When the (112̄2) surface of Cr1 N3 Nb2 (P6̄2m) is calculated with r2SCAN meta-GGA, the surface energy is 2.5 J/m². We ran DFT (PBEsol) on the (1 1 1) surface of tau-boride Co₂₀Al₃B₆ and found that its surface energy is 2.7 J/m². We ran r2SCAN meta-GGA on the (3 0 1) surface of Mg2 Pd6 Pt1 (P4₂/mnm) and found that its surface energy is 1.4 J/m². We ran r2SCAN meta-GGA on the (1 1 2) surface of Pb₂Ta₂O₇ (lead pyrotantalate) (Ima2) and found that its surface energy is 0.8 J/m². When the (1 1 2) surface of Al4 Nb2 Y1 (I4/mmm) is calculated with r2SCAN meta-GGA, the surface energy is 1.8 J/m². We ran r2SCAN+rVV10 on the (4 0 1̄) surface of Cl1 S1 V1 (C2/m) and found that its surface energy is 0.3 J/m². We ran r2SCAN+rVV10 on the (2 1 0) surface of MgB₄O₇ (magnesium tetraborate) (Cmcm) and found that its surface energy is 1.1 J/m². We ran r2SCAN meta-GGA on the (1 1 0) surface of Mo2 Nb2 O11 (Cm) and found that its surface energy is 0.8 J/m². We ran DFT (PBEsol) on the (1 0 0) surface of Au4 Cu1 Ni1 Pd2 (P4/mmm) and found that its surface energy is 1.6 J/m². When the (100) surface of Nb15Al3Sn2 (P-4m2) is calculated with r2SCAN meta-GGA, the surface energy is 2.1 J/m². When the (1 0 0) surface of Mg3 Mo1 N4 (P2₁/m) is calculated with r2SCAN meta-GGA, the surface energy is 0.7 J/m². We ran r2SCAN meta-GGA on the (0 0 1) surface of Al1 H5 Mg1 (P2₁/c) and found that its surface energy is 0.4 J/m². We ran r2SCAN meta-GGA on the (2 2 1̄) surface of Cd1 S3 Zn2 (Cc) (remark: may be polar) and found that its surface energy is 0.7 J/m². When the (0001) surface of Be4 C3 Si1 (R3̄m) is calculated with r2SCAN meta-GGA, the surface energy is 1.5 J/m². When the (0 1 0) surface of Fe6 La4 O15 (Cm) is calculated with r2SCAN meta-GGA, the surface energy is 1.1 J/m². We ran r2SCAN+rVV10 on the (0001) surface of Nb3VSe8 (R3m) and found that its surface energy is 0.2 J/m². When the (112̄0) surface of Fe1 Mn1 O6 Sc2 (P31m) is calculated with r2SCAN meta-GGA (remark: may be polar), the surface energy is 1.1 J/m². When the (022̄1) surface of Mn3 Pd1 (R3̄m) is calculated with r2SCAN meta-GGA, the surface energy is 1.6 J/m². When the (1 1 0) surface of Co1 Pb4 Pd4 Zr4 (P4̄3m) is calculated with r2SCAN meta-GGA, the surface energy is 1.4 J/m². We ran r2SCAN meta-GGA on the (100) surface of LiCu3Ti2O6 (C2/m) and found that its surface energy is 0.7 J/m². We ran r2SCAN meta-GGA on the (1 1 0) surface of Al1 Fe1 Mn1 Ti1 (F4̄3m) and found that its surface energy is 2.0 J/m². We ran r2SCAN meta-GGA on the (2 0 1) surface of Mg1 O4 Pt3 (Cmmm) and found that its surface energy is 1.3 J/m². We ran r2SCAN+U on the (0001) surface of Cr2 F15 Li1 Re2 (P6₃22) and found that its surface energy is 0.4 J/m². When the (1 0 1) surface of Ge1 Ni1 V1 (Pnma) (NM calculation) is calculated with DFT (PBEsol), the surface energy is 2.3 J/m². We ran r2SCAN meta-GGA on the (112̄2) surface of SrCO₃ (strontium carbonate) (P6₃/mmc) and found that its surface energy is 0.2 J/m². We ran r2SCAN meta-GGA on the (1 1 1) surface of Hg1 Pt1 (P4/n) and found that its surface energy is 0.8 J/m². We ran r2SCAN meta-GGA on the (1 0 1) surface of Al1 H4 Y3 (P4/mmm) and found that its surface energy is 1.2 J/m². We ran r2SCAN meta-GGA on the (1 1 0) surface of Co2 Li1 Mg1 Mn4 S8 (P4̄2m) and found that its surface energy is 0.7 J/m². When the (0 1 0) surface of Sn2 V1 (Fddd) is calculated with DFT (PBEsol), the surface energy is 1.2 J/m². Experimentally, Fe (Im-3m) has a mean surface energy of 1.95 J/m² (in ultra high vacuum or helium). We ran r2SCAN meta-GGA on the (2 1 1) surface of bcc iron and found that its surface energy is 2.6 J/m². When the (1 2 3) surface of Ag2 Be1 O4 Si1 (I4̄) is calculated with r2SCAN meta-GGA, the surface energy is 0.9 J/m². When the (1 1 0) surface of GaSe (gallium(II) selenide) (P4₂/ncm) is calculated with r2SCAN+rVV10, the surface energy is 0.5 J/m².